Simulation summary

| crystal | case | method | remark | lower limit of log10 of the uptake rate on Ru(0001) over that on crystalline HfO2 (150 °C) | lower limit of log10 of the uptake rate on Ru(0001) over that on crystalline HfO2 (250 °C) | lower limit of log10 of the uptake rate on Ru(0001) over that on crystalline HfO2 (350 °C) | upper limit of log10 of the uptake rate on Ru(0001) over that on crystalline HfO2 (150 °C) | upper limit of log10 of the uptake rate on Ru(0001) over that on crystalline HfO2 (250 °C) | upper limit of log10 of the uptake rate on Ru(0001) over that on crystalline HfO2 (350 °C) |
|---|---|---|---|---|---|---|---|---|---|
| bare Ru(0001) versus hydroxylated monoclinic HfO2(-111), with 2.3 terminal OH and 2.3 bridging OH per nm² | initial uptake of tricarbonyl(trimethylenemethane)ruthenium with no inhibitor, under 10 Pa of precursor | transition-state theory on r2SCAN+rVV10 (no better than guessing on published processes) | this method missed its lab check on sticking probabilities; first steps on ideal surfaces, not a film's selectivity; the limits are for a further step that takes 1 s or no time; this approach missed its lab check on selectivity; uptake on Ru(0001) may be too high | 3.5 | 4.0 | 4.3 | 7.9 | 10.0 | 9.9 |